HSE06 ΔSCF on r²SCAN+rVV10 geometries run on p(2×2) asymmetric-dimer reconstruction of clean Si(100), O atom (in C5O5W; bonded to C; O-C 1.15 Å; one of 3 alike) of reacted W(CO)6 (split into C5O5W (on Si) and CO (on Si)), surface concentration Γ = 0.85 nm⁻² (remark: its lab check passed, but had no case like this; other products may be lower) finished: binding energy E_b of the oxygen 1s level with respect to the vacuum level of the surface without adsorbates (calibrated to one measured line) = 538.27 eV
PBEsol ΔSCF on r²SCAN+rVV10 geometries run on clean (110)-oriented NiAl surface, O atom (bonded to 2 H, and to Al of the surface) of intact adsorbed H2O, surface concentration Γ = 1.08 nm⁻² (remark: its lab check passed, but had no case like this) finished: binding energy E_b of the oxygen 1s level with respect to the Fermi energy after calibration to one experimental line = 534.09 eV
HSE06 ΔSCF on r²SCAN+rVV10 geometries run on α-cristobalite SiO2(101) surface with 4.9 single silanol groups per nm², O atom (in C6H17HfN2O; bonded to H and Hf; accepting an H bond from O) of the adsorbed product of the step O-Hf(NEtMe)3* + H2O → O-Hf(NEtMe)2(OH)* + HNEtMe (earlier: Hf(NEtMe)4 binds at O-H and loses NEtMe as HNEtMe), surface concentration Γ = 0.61 nm⁻² (remark: its lab check passed, but had no case like this; the product may have lower forms) finished: binding energy E_b of the oxygen 1s level with respect to the vacuum level of the surface without adsorbates (calibrated to one measured line) = 537.10 eV, XPS chemical shift of O 1s from the substrate component = -0.85 eV
r²SCAN ΔSCF on r²SCAN+rVV10 geometries run on bare RuAl(110), O atom (bonded to C, and to Ru of the surface; O-C 1.24 Å, O-surface Ru 2.17 Å; one of 3 alike) of intact adsorbed W(CO)6, coverage 1.00 per nm² (remark: its lab check passed, but had no case like this; at best metastable, as a reacted form is lower) finished: binding energy E_b of the oxygen 1s level with respect to the Fermi energy after calibration to one experimental line = 530.90 eV
r²SCAN ΔSCF on r²SCAN+rVV10 geometries run on half-monolayer (2×1) phase of O in triply coordinated sites on Mo(110), surface O atom (bonded to 3 Mo, and to Ta of the adsorbate; 0.1 Å above the adsorbate-free surface's top heavy atom; one of 2 alike) beside reacted TaCl5 (split into Cl4Ta (on Mo and O) and Cl (on Mo)), surface concentration Γ = 0.89 nm⁻² (remark: its lab check passed, but had no case like this; other products may be lower) finished: binding energy E_b of the oxygen 1s level with respect to the Fermi energy after calibration to one experimental line = 531.13 eV
PBEsol ΔSCF on r²SCAN+rVV10 geometries run on Ir(111), with a quarter layer of O in fcc hollows (2×2), surface O atom (bonded to Ir, and to C of the adsorbate; 0.8 Å above the adsorbate-free surface's top heavy atom) beside intact adsorbed benzene, coverage 0.98 per nm² (remark: its lab check passed, but had no case like this; a bond of the surface opens) finished: binding energy E_b of the oxygen 1s level with respect to the Fermi energy after calibration to one experimental line = 529.88 eV
PBEsol ΔSCF on r²SCAN+rVV10 geometries run on amorphous HfO2 surface at a coverage of 6.7 OH per nm², O atom (in C5HF6O2; bonded to C; accepting an H bond from O) of reacted hexafluoroacetylacetone (enol) (split into C5HF6O2 (on Hf) and H (on O)), surface concentration Γ = 0.84 nm⁻² (remark: its lab check passed, but had no case like this; one small patch, and a learned potential made the glass; other products may be lower) finished: binding energy E_b of the oxygen 1s level with respect to the vacuum level of the surface without adsorbates (calibrated to one measured line) = 536.37 eV, XPS chemical shift of O 1s from the substrate component = 1.85 eV
r²SCAN ΔSCF on r²SCAN+rVV10 geometries run on clean (100)-oriented TiN surface, O atom (bonded to S, and to Ti of the surface) of intact adsorbed MeSO3H, surface concentration Γ = 0.86 nm⁻² (remark: its lab check passed, but had no case like this; at best metastable, as a reacted form is lower) finished: binding energy E_b of the oxygen 1s level with respect to the Fermi energy after calibration to one experimental line = 534.19 eV
r²SCAN ΔSCF on r²SCAN+rVV10 geometries run on hydroxylated MgO(111), with 13.1 bridging OH per nm², surface O atom (bonded to H and 3 Mg, and to Hf of the adsorbate; donating an H bond to Cl; 0.2 Å above the adsorbate-free surface's top heavy atom; one of 3 alike) beside intact adsorbed HfCl4, coverage 1.09 per nm² (remark: its lab check passed, but had no case like this) finished: binding energy E_b of the oxygen 1s level with respect to the vacuum level of the surface without adsorbates (calibrated to one measured line) = 534.37 eV, XPS chemical shift of O 1s from the substrate component = 2.14 eV, O 1s initial-state shift vs. the substrate line = 1.86 eV, final-state component of the O 1s CLS (referenced to the substrate line) = 0.28 eV
PBEsol ΔSCF on r²SCAN geometries run on metal-insulator-metal stack of monoclinic (010) HfO2 with (001) TiN electrodes and an additional oxygen dose of 3.7 × 10¹⁴ atoms/cm², O atom (bonded to 2 Ti at 1.80 to 2.65 Å and 1 Hf at 1.96 Å; bonded to the added Ti; 1.8 Å into the monoclinic HfO2(010) from the electrode's outer plane) at Ti on Hf's site (3.2 Å into the monoclinic HfO2(010) from the electrode's outer plane) in a stack (remark: atoms' shifts narrowly missed their lab check; one small model of the interface; the oxide's binding energies are probably too high) finished: binding energy of the oxygen 1s core level from the Fermi energy, calibrated using one experimental line = 529.89 eV
PBEsol ΔSCF on r²SCAN+rVV10 geometries run on O-precovered Ru(0001) (0.25 ML, hcp sites, 2×2), surface O atom (bonded to 3 Ru, and to Mo of the adsorbate; 0.2 Å above the adsorbate-free surface's top heavy atom) beside reacted Mo(C6H6)2 (split into C6H6Mo (on O and Ru) and C6H6 (with no bond to the surface)), surface concentration Γ = 0.99 nm⁻² (remark: its lab check passed, but had no case like this; other products may be lower) finished: binding energy E_b of the oxygen 1s level with respect to the Fermi energy after calibration to one experimental line = 531.06 eV
r²SCAN ΔSCF on r²SCAN+rVV10 geometries run on hydroxylated anatase TiO2(001), with 4.7 terminal OH per nm², surface O atom (bonded to Ti, and to Hf of the adsorbate; 0.2 Å below the adsorbate-free surface's top heavy atom) beside the adsorbed product of the step O-H* + HfCl4 → O-HfCl3* + HCl, coverage 0.78 per nm² (remark: its lab check passed, but had no case like this; the real surface's full reconstruction is left out; the product may have lower forms) finished: binding energy E_b of the oxygen 1s level with respect to the vacuum level of the surface without adsorbates (calibrated to one measured line) = 535.67 eV, XPS chemical shift of O 1s from the substrate component = 0.02 eV, O 1s initial-state shift vs. the substrate line = -0.39 eV, final-state component of the O 1s CLS (referenced to the substrate line) = 0.41 eV
PBEsol ΔSCF on r²SCAN+rVV10 geometries run on bare α-Al2O3 (0001) substrate, surface O atom (bonded to 3 Al, and to Mo of the adsorbate; level with the adsorbate-free surface's top heavy atom; one of 2 alike) beside reacted MoF6 (split into F4Mo (on Al and O) and 2 × F (on Al)), surface concentration Γ = 0.73 nm⁻² (remark: its lab check passed, but had no case like this; other products may be lower) finished: binding energy E_b of the oxygen 1s level with respect to the vacuum level of the surface without adsorbates (calibrated to one measured line) = 536.40 eV, XPS chemical shift of O 1s from the substrate component = 0.94 eV
r²SCAN ΔSCF on r²SCAN+rVV10 geometries run on hydroxylated monoclinic ZrO2(-111), with 4.5 bridging OH per nm², surface O atom (bonded to H and Zr, and to Hf of the adsorbate; 0.4 Å above the adsorbate-free surface's top heavy atom) beside the adsorbed product of the step O-H* + HfCl4 → O-HfCl3* + HCl, coverage 0.75 per nm² (remark: its lab check passed, but had no case like this; the product may have lower forms) finished: binding energy E_b of the oxygen 1s level with respect to the vacuum level of the surface without adsorbates (calibrated to one measured line) = 536.55 eV, XPS chemical shift of O 1s from the substrate component = 1.89 eV, O 1s initial-state shift vs. the substrate line = 0.87 eV, final-state component of the O 1s CLS (referenced to the substrate line) = 1.02 eV
RPBE ΔSCF on r²SCAN+rVV10 geometries run on clean (010)-oriented NiSi surface (Pnma convention, b shorter than a and c), O atom (in Cl3OW; bonded to W, and to Si of the surface) of reacted WOCl4 (split into Cl3OW (on Ni and Si) and Cl (on Si)), surface concentration Γ = 0.89 nm⁻² (remark: its lab check passed, but had no case like this; the thin slab distorts; the surface is metastable, as it has a lower form; other products may be lower) finished: binding energy E_b of the oxygen 1s level with respect to the Fermi energy after calibration to one experimental line = 530.72 eV
r²SCAN ΔSCF on r²SCAN+rVV10 geometries run on bare Rh(111) surface, O atom (bonded to S) of intact adsorbed SO2, surface concentration Γ = 1.01 nm⁻² finished: binding energy E_b of the oxygen 1s level with respect to the Fermi energy after calibration to one experimental line = 529.94 eV
PBEsol ΔSCF on r²SCAN+rVV10 geometries run on hydroxylated wz-ZnO(0001) (5.6 μ-OH nm⁻²), O atom (in CH4InO; bonded to H and In, and to Zn of the surface) of the adsorbed product of the step O-InMe2* + H2O → O-InMe(OH)* + CH4 (earlier: InMe3 binds at O-H and loses Me as CH4), surface concentration Γ = 0.92 nm⁻² (remark: its lab check passed, but had no case like this; the slab has an unscreened polarization field; the slab's own field lowers the top's lines by roughly 0.2 eV against the substrate's; the product may have lower forms) finished: binding energy E_b of the oxygen 1s level with respect to the vacuum level of the surface without adsorbates (calibrated to one measured line) = 534.72 eV, XPS chemical shift of O 1s from the substrate component = 1.20 eV
r²SCAN ΔSCF run on monoclinic-phase HfO2(001) capacitor with Ti3AlC(001) electrodes, added O atom (bonded to 6 Ti at 2.02 to 2.11 Å; 2.1 Å into the electrode from the electrode's outer plane) at O on C's site (2.1 Å into the electrode from the electrode's outer plane) in a stack (remark: atoms' shifts narrowly missed their lab check; one small model of the interface; the stack's own moments are left out) finished: binding energy of the oxygen 1s core level from the Fermi energy, calibrated using one experimental line = 532.42 eV
r²SCAN ΔSCF on r²SCAN+rVV10 geometries run on gaseous silanol (SiH3(OH)), O atom (bonded to H and Si), isolated-molecule calculation finished: O 1s XPS binding energy on the vacuum scale with single-line experimental calibration = 539.01 eV, O 1s binding energy shift relative to O bonded to 2 H in gas-phase H2O = -0.89 eV, initial-state O 1s chemical shift referenced to O bonded to 2 H atoms in the free H2O molecule = 0.10 eV, core-hole screening part of the O 1s CLS relative to O coordinated to 2 H in an isolated H2O molecule = -0.99 eV
r²SCAN ΔSCF on r²SCAN+rVV10 geometries run on bare amorphous InGaZnO4, O atom (bonded to H and C; donating an H bond to O) of intact adsorbed HCOOH, coverage 0.86 per nm² (remark: its lab check passed, but had no case like this; one small patch, and a learned potential made the glass; at best metastable, as a reacted form is lower) finished: binding energy E_b of the oxygen 1s level with respect to the vacuum level of the surface without adsorbates (calibrated to one measured line) = 539.80 eV, XPS chemical shift of O 1s from the substrate component = 3.76 eV, O 1s initial-state shift vs. the substrate line = 2.03 eV, final-state component of the O 1s CLS (referenced to the substrate line) = 1.73 eV
r²SCAN ΔSCF run on amorphous Al2O3 layer contacted on both sides by Ru(0001), O atom (bonded to 3 Al at 1.78 to 1.91 Å; 5.0 Å into the amorphous Al2O3 from the electrode's outer plane) in a stack (remark: atoms' shifts narrowly missed their lab check; one small model of the interface; the stack has a lower, rebuilt form; the oxide's binding energies are probably too high) finished: binding energy of the oxygen 1s core level from the Fermi energy, calibrated using one experimental line = 531.04 eV
r²SCAN ΔSCF run on amorphous Al2O3 layer contacted on both sides by Mo(110), O atom (bonded to 3 Al at 1.75 to 1.85 Å; 3.2 Å into the amorphous Al2O3 from the electrode's outer plane) in a stack (remark: atoms' shifts narrowly missed their lab check; one small model of the interface; the stack has a lower, rebuilt form; the oxide's binding energies are probably too high) finished: binding energy of the oxygen 1s core level from the Fermi energy, calibrated using one experimental line = 531.30 eV
PBEsol ΔSCF on r²SCAN geometries run on TiN(001)/a-Al2O3/TiN(001) stack, O atom (bonded to 2 Al at 1.76 to 1.79 Å and 1 Ti at 2.18 Å; 2.1 Å into the amorphous Al2O3 from the electrode's outer plane) in a stack (remark: atoms' shifts narrowly missed their lab check; one small model of the interface; the stack has a lower, rebuilt form; the oxide's binding energies are probably too high) finished: binding energy of the oxygen 1s core level from the Fermi energy, calibrated using one experimental line = 531.14 eV
HSE06 ΔSCF on r²SCAN+rVV10 geometries run on 4H-SiC(0001) surface functionalized with one OH at each top-layer Si site, O atom (bonded to O and Si of the surface) of reacted atomic O (turned into HO2 (with OH from the slab, on Si)), surface concentration Γ = 1.02 nm⁻² (remark: an idealized termination; other products may be lower; less sure, as electrons probably drifted into a level that the hole pulls down) finished: binding energy E_b of the oxygen 1s level with respect to the vacuum level of the surface without adsorbates (calibrated to one measured line) = 537.64 eV
r²SCAN ΔSCF run on amorphous HfO2 layer contacted on both sides by Ru(0001), O atom (bonded to 4 Hf at 2.18 to 2.33 Å; 2.2 Å from the defect's centre; 4.6 Å into the amorphous HfO2 from the electrode's outer plane) at an O vacancy (3.3 Å into the amorphous HfO2 from the electrode's outer plane) in a stack (remark: atoms' shifts narrowly missed their lab check; one small model of the interface; the stack has a lower, rebuilt form; the oxide's binding energies are probably too high) finished: binding energy of the oxygen 1s core level from the Fermi energy, calibrated using one experimental line = 531.12 eV
PBEsol ΔSCF on r²SCAN+rVV10 geometries run on Si3N4(0001) (β phase, NH2: 6.0 nm⁻², NH: 6.0 nm⁻²), O atom (in C2H4O; bonded to C, and to Si of the surface; accepting an H bond from N) of reacted MeCHO (turned into C2H6NO (with NH2 from the slab, on Si)), surface concentration Γ = 0.67 nm⁻² (remark: its lab check passed, but had no case like this; other products may be lower) finished: binding energy E_b of the oxygen 1s level with respect to the vacuum level of the surface without adsorbates (calibrated to one measured line) = 535.42 eV
LAK ΔSCF on r²SCAN geometries run on amorphous Al2O3 sandwiched between W(110) electrodes with 6.2 additional O atoms/nm², O atom (bonded to 2 Al at 1.84 to 1.85 Å and 1 W at 2.17 Å; 3.1 Å from the defect's centre; 2.2 Å into the amorphous Al2O3 from the electrode's outer plane) at Al on W's site (in the electrode's outer plane) in a stack (remark: atoms' shifts narrowly missed their lab check; one small model of the interface; the stack has a lower, rebuilt form; includes a wider rearrangement of the stack; the oxide's binding energies are probably too high) finished: binding energy of the oxygen 1s core level from the Fermi energy, calibrated using one experimental line = 530.50 eV
RPBE ΔSCF on r²SCAN+rVV10 geometries run on bare W(110) surface, O atom (bonded to C, and to W of the surface; accepting an H bond from O) of intact adsorbed hexafluoroacetylacetone (enol), surface concentration Γ = 0.88 nm⁻² (remark: its lab check passed, but had no case like this) finished: binding energy E_b of the oxygen 1s level with respect to the Fermi energy after calibration to one experimental line = 531.17 eV